{"formula": "Sr2ZnO2I2", "sg": "I4/mmm", "case": "sheet, 2 layers", "xc": "r2SCAN+D3(BJ)", "conduction-band effective mass [m_e]": 0.39}
{"formula": "hafnium diselenide", "sg": "No. 12", "xc": "r2SCAN+D3(BJ)", "remark": "doubtful", "conduction-band effective mass [m_e]": 0.44}
{"formula": "Zn2HgS2Se", "sg": "No. 160", "xc": "r2SCAN", "conduction-band effective mass [m_e]": 0.10}
{"formula": "Ag2ThBa2Se5", "sg": "No. 12", "xc": "MS1", "conduction-band effective mass [m_e]": 0.55}
{"formula": "Ba2LuScAu2Te6", "sg": "C2/m", "xc": "LDA", "remark": "doubtful: the gap is so narrow that the bands may be inverted", "conduction-band effective mass [m_e]": 0.48}
{"formula": "strontium nitride fluoride", "sg": "No. 227", "xc": "r2SCAN", "conduction-band effective mass [m_e]": 0.39}
{"formula": "Ga2Se3", "sg": "C2/m", "xc": "LDA", "conduction-band effective mass [m_e]": 0.14}
{"formula": "ordered In0.5Ga0.5S0.5Se0.5", "sg": "No. 156", "case": "two-dimensional crystal, 2 layers", "xc": "HISS", "conduction-band effective mass [m_e]": 0.20}
{"formula": "PdKCsH4", "sg": "No. 119", "xc": "PBEsol", "conduction-band effective mass [m_e]": 0.82}
{"formula": "Sc3AlTe6", "sg": "R-3", "xc": "r2SCAN", "conduction-band effective mass [m_e]": 0.56}
{"formula": "ordered Hf0.5ZrTi0.5S3O", "sg": "No. 5", "xc": "rMS-RPBEl", "remark": "doubtful", "conduction-band effective mass [m_e]": 4.40}
{"formula": "ordered Mg0.2Zn0.8S0.8Se0.2", "sg": "No. 44", "xc": "r2SCAN+SOC", "conduction-band effective mass [m_e]": 0.19}